First-principles data

Q: What does r²SCAN give for the Zn(i) defect in ordered Ga0.25Al0.75P (space group P-43m) (an ordered alloy) (remark: the guest may have taken a host atom's site)?
A: The nearest-neighbour Zn–P distance, charge state 0 is 2.23 Å.